Computed values

MS-B86bl gives lithium selenoindate (LiInSe₂) [I4₁/amd] a heat of formation of -0.75 eV per atom. r2SCAN+D3(BJ) gives MgCdI4 [P2/m] a heat of formation of -1.21 eV per atom. Measurements on Bi2TeSe2 (R-3m) find a formation enthalpy of -0.265 eV/atom. r2SCAN+rVV10 gives Bi₂TeSe₂ [Cm] (remark: doubtful: it includes the strain energy of another functional's geometry) a heat of formation of -0.36 eV per atom. HSE gives Y2PdAg [Fm-3m] (remark: doubtful: it includes the strain energy of another functional's geometry) a heat of formation of -0.67 eV per atom. r²SCAN predicts that Y3CoTe [P21/m] (remark: doubtful: it includes the strain energy of another functional's geometry) has a heat of formation of -0.67 eV per atom. r2SCAN+D3(BJ) predicts that a 2D sheet of ScSeCl [Pmmn] (number of layers: 1) has a heat of formation of -2.16 eV per atom. r²SCAN gives Al₃InSb₃As [P1] a heat of formation of -0.31 eV per atom. HSE predicts that NiCo₂VSi₅ [P3m1] (remark: doubtful: it includes the strain energy of another functional's geometry) has a heat of formation of -0.34 eV per atom. r²SCAN gives PtPdLa₃Ge₄ [Cm] a heat of formation of -1.07 eV per atom. MACE-MPA-0+D3(BJ) (machine-learned potential) predicts that AgPb2ClBr4 [C2/m] has a heat of formation of -1.06 eV per atom. LDA gives La4Sc [I4/mmm] (remark: doubtful: it includes the strain energy of another functional's geometry) a heat of formation of 0.05 eV per atom. SCAN+rVV10 gives MgPd8 [I4/mmm] (remark: doubtful: it includes the strain energy of another functional's geometry) a heat of formation of -0.24 eV per atom. HSE gives CuYO₃ [Pbcm] a heat of formation of -2.10 eV per atom. MS-PBEl gives PtPdV6Si4 [Pm] (remark: doubtful: it includes the strain energy of another functional's geometry) a heat of formation of -0.44 eV per atom. GGA-PBEsol predicts that Ga₂Ir₄SrGe₄ [I4̄2m] has a heat of formation of -0.53 eV per atom. optB88-vdW gives Au₂Ni₂Co₂Mn₂N [Fmmm] (remark: doubtful: it includes the strain energy of another functional's geometry) a heat of formation of -0.06 eV per atom.